According to r2SCAN+rVV10, the reaction O-H* + MoOCl4 → O-MoOCl3* + HCl on SiO₂(101) (α-cristobalite, 4.9 single SiOH/nm²) (1.63 nm² of surface per supercell) has a length of the new Mo-O bond in the product of 1.87 angstrom.